First-principles data

formula; symmetry; system; method; remark; result; expt.
Rh4TiMg3; P4/mmm; -; r2SCAN+rVV10; -; volume 14.5 Å³ per atom; -
AsSe4SF; P1; -; rVV10; -; volume 25.1 Å³ per atom; -
RhVGe; F-43m; -; HSE06; -; mean electron mass 0.42 electron masses; -
CuAlTe2 (copper aluminum ditelluride); P-4m2; -; HSE06; -; calculated smallest direct gap 1.638 eV; CuAlTe2 (chalcopyrite, I-42d): band gap 2.06 eV (300 K)
half-Heusler TiCoAs; F-43m; at 12 GPa; HSE06; -; calculated smallest direct gap 2.881 eV; -
AgLaSi; I4_1md; -; r²SCAN; -; volume 23.8 Å³ per atom; -
In2Sr4CaBaO2; I4/mmm; +2.25% shear strain between [001] and [100]; r²SCAN; -; "mean distance to the nearest neighbour 2.782 Å; shortest distance from Sr to its first shell of neighbours 2.584 Å; longest distance from Sr to its first shell of neighbours 2.591 Å"; -
Al3Ti6C2N; Cm; -; BLYP; -; density of states within about 0.4 eV of the Fermi level 0.467 states/eV per atom; -
AgNaLa2Ba2S6; Amm2; -; r²SCAN; -; mean electron mass 0.72 electron masses; -
Be2Na2SbAs; P-3m1; 2 + 2 superlattice; r²SCAN; -; volume 20.9 Å³ per atom; -
Au2TlRbI4; I222; -; evGW0@r2SCAN; -; calculated band gap 4.61 eV; -
Sn2Pd; Fm-3m; -; PET-OMAD-S (machine-learned potential); -; "shear modulus (Hill average) 14.50 GPa; Young's modulus (Hill average) 41.23 GPa; elastic constant C11 115.7 GPa; elastic constant C12 73.22 GPa; elastic constant C44 11.19 GPa; Poisson's ratio (Hill average) 0.421"; -
GaZn2Ru4Ge; P4/mmm; -; SevenNet-l3i5 (machine-learned potential); -; energy of formation -0.13 eV per atom; -
Sc2CO; R-3m; -; PBEsol; without LO-TO splitting; top optical phonon 637 cm⁻¹; -
InN; F-43m; -1% uniaxial strain along [110]; r²SCAN; -; "energy relative to the unstrained cell 0.796 meV/atom; uniaxial stress, positive in tension -1.525 GPa"; -
Ni2PdVGe2; P4mm; at 15 GPa; MS-PBEl; -; density of states within about 0.2 eV of the Fermi level 0.722 states/eV per atom; -
RhScMg; I4mm; -; WC; doubtful; "density of states within about 0.2 eV of the Fermi level 0.321 states/eV per atom; mean Fermi velocity 2.547 10⁵ m/s"; -
MoW3S5Se3; P3m1; +1.6% uniaxial strain along [11-20]; r2SCAN+D3(BJ); -; volume 19.1 Å³ per atom; -
SnCa6S8; Fm-3m; -; PBEsol; -; bulk modulus 53 GPa; -
NbSnPb2O6; R3m; -; PBEsol; -; calculated band gap 0.00 eV; -
BiRb2IO6; Fm-3m; -; evGW0@r2SCAN; -; calculated smallest direct gap 3.433 eV; -
AlIn3S6; Cm; at 6 GPa; HSE06+D3; -; volume 20.1 Å³ per atom; -
MgCd4Se4Te; Imm2; -; r2SCAN+rVV10; doubtful; hole mass (harmonic mean over directions) 0.321 m_e; -
In4As2PSb; I-4; -1% biaxial strain in the (001) plane; HSE06; -; "calculated smallest direct gap 0.485 eV; energy relative to the unstrained cell 1.550 meV/atom; mean in-plane stress, positive in tension -0.818 GPa"; -
HfSr2Se4; I4/mmm; -; r²SCAN; -; volume 29.4 Å³ per atom; -
RhAgCaH6; F-43m; -; MS2; -; energy of formation -0.31 eV per atom; -
Pb2Sn3HgSe6; Cm; -; PBEsol; without LO-TO splitting; top optical phonon 149 cm⁻¹; -
Ru3NbSi4; R3; on the lattice of NbCo3Si4; MACE-MPA-0 (machine-learned potential); -; lowest optical phonon at the zone centre (negative if imaginary) 163.2 cm⁻¹; -
Ag2Ca3Si; P4/mmm; -; r²SCAN; -; "density of states within about 0.2 eV of the Fermi level 0.460 states/eV per atom; Drude plasma energy (mean over directions) 5.449 eV; Drude plasma energy (in the basal plane) 6.081 eV; Drude plasma energy (along c) 3.890 eV; resistivity times mean free path, ρλ (mean over directions) 13.27 10⁻¹⁶ Ω m²; resistivity times mean free path, ρλ (in the basal plane) 10.37 10⁻¹⁶ Ω m²"; -
NH4At; Imm2; +2% biaxial strain in the (001) plane, other dimensions held; r²SCAN; without LO-TO splitting; top optical phonon 3422 cm⁻¹; -
Ga3BNAs3; Amm2; -; PET-MAD-S 1.6 (machine-learned potential); without LO-TO splitting; top optical phonon 656 cm⁻¹; -
Nb4TiCN4; P3m1; -; r²SCAN; -; energy of formation -1.18 eV per atom; -